{"formula": "CaLaCo4As4", "sg": "#123", "xc": "r2SCAN", "remark": "the magnetic order is undecided", "site magnetic moment (max.) [μ_B]": 0.95, "spontaneous magnetization [T]": 0.26, "magnitude of the spin polarization at the Fermi level [%]": 13, "min(E_non-FM) − EFM [meV per magnetic atom]": 4}
{"formula": "Mg2Ni6B", "sg": "#225", "xc": "r2SCAN+rVV10", "remark": "the magnetic order is undecided", "site magnetic moment (max.) [μ_B]": 0.12, "spontaneous magnetization [T]": 0.07, "magnitude of the spin polarization at the Fermi level [%]": 77, "min(E_non-FM) − EFM [meV per magnetic atom]": 2}
{"formula": "Rh2NbIn", "sg": "#225", "xc": "r2SCAN+rVV10", "site magnetic moment (max.) [μ_B]": 0.39, "spontaneous magnetization [T]": 0.20, "magnitude of the spin polarization at the Fermi level [%]": 10, "min(E_non-FM) − EFM [meV per magnetic atom]": 6}
{"formula": "Mn2Ge", "sg": "#194", "xc": "r2SCAN", "site magnetic moment (max.) [μ_B]": 3.84, "spontaneous magnetization [T]": 0.00, "magnitude of the spin polarization at the Fermi level [%]": 0.00, "min(E_non-FM) − EFM [meV per magnetic atom]": -43}
{"formula": "TiBiH", "sg": "#129", "xc": "r2SCAN+D4", "remark": "the magnetic order is undecided", "site magnetic moment (max.) [μ_B]": 0.08, "spontaneous magnetization [T]": 0.03, "magnitude of the spin polarization at the Fermi level [%]": 7, "min(E_non-FM) − EFM [meV per magnetic atom]": 1}
{"formula": "Cr3Ir7", "sg": "C2/m", "xc": "r2SCAN", "site magnetic moment (max.) [μ_B]": 2.54, "spontaneous magnetization [T]": 0.00, "magnitude of the spin polarization at the Fermi level [%]": 0.00, "min(E_non-FM) − EFM [meV per magnetic atom]": -86}
{"formula": "SrRhO3", "sg": "Pnma", "xc": "r2SCAN", "site magnetic moment (max.) [μ_B]": 0.50, "spontaneous magnetization [T]": 0.19, "magnitude of the spin polarization at the Fermi level [%]": 100, "min(E_non-FM) − EFM [meV per magnetic atom]": 34}
{"formula": "ZnMnSn2O6", "sg": "#146", "xc": "HSE06", "site magnetic moment (max.) [μ_B]": 4.21, "spontaneous magnetization [T]": 0.00, "min(E_non-FM) − EFM [meV per magnetic atom]": -1}
{"formula": "Ho5Tl2Ga", "sg": "#140", "xc": "r2SCAN", "remark": "4f moments left out; the magnetic order is undecided", "site magnetic moment (max.) [μ_B]": 0.09, "spontaneous magnetization [T]": 0.05, "magnitude of the spin polarization at the Fermi level [%]": 48}
{"formula": "Zr4MnCu", "sg": "#124", "xc": "r2SCAN", "site magnetic moment (max.) [μ_B]": 3.07, "spontaneous magnetization [T]": 0.00, "magnitude of the spin polarization at the Fermi level [%]": 0.00, "min(E_non-FM) − EFM [meV per magnetic atom]": -116}
{"formula": "CaCo3O(PO4)3", "sg": "P21/m", "xc": "r2SCANh", "site magnetic moment (max.) [μ_B]": 3.05, "spontaneous magnetization [T]": 0.00}
{"formula": "Fe14AlSi", "sg": "#123", "xc": "r2SCAN", "site magnetic moment (max.) [μ_B]": 2.94, "spontaneous magnetization [T]": 2.24, "magnitude of the spin polarization at the Fermi level [%]": 39, "min(E_non-FM) − EFM [meV per magnetic atom]": 75}
{"formula": "Sc2Co5GaB2", "sg": "#127", "xc": "r2SCAN", "site magnetic moment (max.) [μ_B]": 0.55, "spontaneous magnetization [T]": 0.00, "magnitude of the spin polarization at the Fermi level [%]": 0.00, "min(E_non-FM) − EFM [meV per magnetic atom]": -11}
{"formula": "ScNbNi6", "sg": "#25", "xc": "MS2", "site magnetic moment (max.) [μ_B]": 0.43, "spontaneous magnetization [T]": 0.00, "magnitude of the spin polarization at the Fermi level [%]": 0.00}
{"formula": "Gd2O2Te (gadolinium oxytelluride)", "sg": "#139", "xc": "r2SCAN", "site magnetic moment (max.) [μ_B]": 6.85, "spontaneous magnetization [T]": 0.00, "min(E_non-FM) − EFM [meV per magnetic atom]": -6}
{"formula": "Zn8CrTi7N16", "sg": "P1", "xc": "r2SCANh", "remark": "the magnetic order is undecided", "site magnetic moment (max.) [μ_B]": 1.60, "spontaneous magnetization [T]": 0.06, "min(E_non-FM) − EFM [meV per magnetic atom]": 0.0}